| Compound | Symmetry | Theory | Remark | Bulk modulus K [GPa] |
|---|---|---|---|---|
| ScTaAu8 | P4/m, No. 83 | DFT-HSE06 | - | 159 |
| CdHg3SeTe3 | R3m, No. 160 | Stillinger-Weber (force field) | - | 45 |
| AgCd2GaSe4 | I-42m, No. 121 | DFT-PBEsol | - | 56 |
| Ag2CdGeTe2Se2 | C2, No. 5 | DFT-PBEsol | - | 47 |
| Pt4Ni3PdSi4 | I-42m | PET-OMat-S (machine-learned potential) | - | 202 |
| SrPtF | R-3m | DFT-PBEsol | - | 86 |
| CrCu5 | Cmmm | DFT-PBEsol | not the ground state | 154 |
| GaAlSSe2 | Cc, No. 9 | PET-MAD-S 1.6 (machine-learned potential) | - | 34 |
| La2Ru2SiGe | Imma | PET-OMAD-S (machine-learned potential) | - | 82 |
| Ni5Al3 | Cmmm, No. 65 | DFT-PBEsol | - | 185 |
| Sc2Zr2Au | I4/mmm, No. 139 | MACE-MPA-0 (machine-learned potential) | - | 74 |
| SrMg2PtPb | I4mm | MACE-MPA-0 (machine-learned potential) | doubtful: it relaxed to a cell whose proportions differ from the given one's by over 8% | 40 |
| Ca4PAsBr2 | P2/m, No. 10 | PET-OMAD-S (machine-learned potential) | - | 34 |
| Ta4V2C3 | P3m1 | DFT-PBEsol | - | 255 |
| ZnCu4S4Te | I-4, No. 82 | DFT-PBEsol | - | 86 |
| B3P2N | P3m1, No. 156 | DFT-HSE06 | - | 206 |
| K2RuO2F | P-3m1, No. 164 | PET-OMat-S (machine-learned potential) | - | 79 |
| ZrAuAl | P-6m2, No. 187 | PET-OMAD-S (machine-learned potential) | - | 124 |
| InAlO3 | R3m | PET-OMAD-S (machine-learned potential) | - | 192 |
| In5Al2Sb7 | R3m | PET-OMat-S (machine-learned potential) | - | 39 |
| CaLaIrNi | Amm2, No. 38 | PET-OMat-S (machine-learned potential) | - | 53 |
| MgYSn2 | P4/mmm, No. 123 | DFT-HSE06 | - | 60 |
| Li2ZnGeTe4 | I-42m | MACE-MPA-0 (machine-learned potential) | - | 27 |
| SnGeAs2Se2 | Pnna, No. 52 | rVV10 | - | 26 |
| HfWAu8 | Cmmm, No. 65 | DFT-PBEsol | - | 181 |
| In2GaN3 | Pm, No. 6 | GFN1-xTB (tight binding) | - | 84 |
| In4NPAs2 | I-4 | PET-OMAD-S+D3(BJ) (machine-learned potential) | - | 75 |
| AlGaSi2O6 | P31m, No. 157 | DFT-PBEsol | - | 144 |
| Ga2In2TeS3Se2 | P1, No. 1 | DFT-PBEsol | - | 27 |
| MgZr2Si | P4/mmm, No. 123 | DFT-HSE06 | - | 102 |
| Rb2ZnGeSe4 | I-42m, No. 121 | BEEF-vdW | - | 19 |
| Pb3SrO4 | Pm-3m, No. 221 | DFT-PBEsol | - | 99 |